Computed values

## LiTi4N4 in I4/mmm
GGA-PBEsol results
ρ: 4.68 g cm⁻³
decomposition energy (negative if stable): 50 meV atom⁻¹
DOS at E_F: 0.45 per eV per atom

## monoclinic CdMgSb4 in C2, No. 5
strained cells' levels (r2SCAN, without spin-orbit coupling) results
electron DP constant: 2.1 eV

## hexagonal Ni4SiO7 in P6_3, No. 173, (11-21) surface plane
r2SCAN+U results
remark: may be polar
surface formation energy: 1.37 J m⁻²

## orthorhombic Ga2ZnSiSb4 in P222_1, No. 17
HSE06+D3 results
theoretical VBM–CBM gap: 0.69 eV

## Heusler SnTiRu2, temperature: 300
Boltzmann equation in PBEsol results
remark: without scattering by electrons
isotropic average of κ_ph at room temperature from the Peierls-Boltzmann equation at the PBEsol level: 17.93 W m-1 K-1
phonon thermal conductivity κ_ph in the direction where it is lowest, from the Boltzmann equation with the PBEsol functional at room temperature: 17.93 W m-1 K-1
lattice thermal conductivity anisotropy κ_max/κ_min at room temperature (PBEsol, BTE): 1.00

## Sm6MoO12 in R-3
r²SCAN results
shear elastic modulus: 65 GPa
elastic modulus (E): 171 GPa

## Sr2Pr3Nb3O14 in C2
HSE results
remark: 4f levels left out
theoretical VBM–CBM gap: 4.56 eV

## orthorhombic MoO3 in Pna2_1, No. 33
r2SCAN+U, at 0 K, by one route results
P_sp: 59.0 μC cm⁻²